First-principles data

PET-OMat-S (machine-learned potential) gives the (11-20) surface of LaPt4CuGa2 in R-3m (8.5 Å film) a surface energy of 1.14 J/m2.
LDA predicts that a (11-20) slab of LaAgPb in P6_3mc, no. 186 (t_film = 4.9 Å) (remark: doubtful: it includes the strain energy of another functional's geometry) has a surface energy of 1.09 J/m2.
r2SCAN predicts that a (100) slab of CdHg4Se3Te2 in Imm2, no. 44 (t_film = 6.7 Å) has a surface energy of 0.22 J/m2.
WC predicts that a (110) slab of MgTi2Mo in P4/mmm, no. 123 (t_film = 9.1 Å) (remark: doubtful: it includes the strain energy of another functional's geometry) has a surface energy of 1.99 J/m2.
HSE06 predicts that the (010) surface of In2GaAlSe6 in C2/c (8.2 Å film) has a surface energy of 0.17 J/m2.
r2SCAN predicts that a (11-20) slab of Ru2Co3Ni in P3m1, no. 156 (t_film = 5.2 Å) (remark: doubtful: it includes the strain energy of another functional's geometry) has a surface energy of 2.69 J/m2.
MACE-MPA-0 (machine-learned potential) gives a (010) slab of TaMo in C2/m, no. 12 (t_film = 9.0 Å) a surface energy of 2.77 J/m2.
PBEsol predicts that a (100) slab of Ga2BN2P in Imm2, no. 44 (t_film = 8.0 Å) has a surface energy of 1.28 J/m2.
MACE-MPA-0 (machine-learned potential) predicts that a (010) slab of Sc2FeSi2 in C2/m, no. 12 (t_film = 5.9 Å) has a surface energy of 1.88 J/m2.
PBEsol gives a (001) slab of MgRuO4 in P2/c, no. 13 (t_film = 7.6 Å) a surface energy of 1.18 J/m2.
HSE12 gives a (101) slab of CaNi2Cu4 in I4/mmm, no. 139 (t_film = 11.3 Å) (remark: doubtful: it includes the strain energy of another functional's geometry) a surface energy of 1.42 J/m2.
SevenNet-0 (machine-learned potential) gives the (010) surface of Ba3LaO4 in C2/m (9.4 Å film) a surface energy of 0.43 J/m2.
PBEsol gives a (10-10) slab of Sc6PtTe2 in P-62m, no. 189 (t_film = 20.1 Å) a surface energy of 0.96 J/m2.
BEEF-vdW predicts that a (10-10) slab of iron tetraboride (FeB4) in P6_3/mmc, no. 194 (t_film = 9.9 Å) (remark: doubtful: it includes the strain energy of another functional's geometry) has a surface energy of 2.47 J/m2.
LDA predicts that a (010) slab of Sn5BiSe6 in C2/m, no. 12 (t_film = 18.6 Å) (remark: doubtful: it includes the strain energy of another functional's geometry) has a surface energy of 0.47 J/m2.
PET-OMat-S (machine-learned potential) gives the (11-20) surface of CdHg3Te4 in R3m (9.2 Å film) a surface energy of 0.12 J/m2.